First-principles data

crystal; symmetry; case; functional; remark; binding energy (positive if they attract) [eV]
Ru (ruthenium); P6₃/mmc; pair of substitutional manganese (replacing ruthenium) and interstitial hydrogen atoms, separated by 3.30 Å, 3 host atoms adjacent to both, 6 Ru around H, 96-site supercell; DFT-r2SCAN; "not checked against measurements; the functionals find different magnetic states; this functional magnetizes the host in some of these cells, perhaps spuriously"; 0.034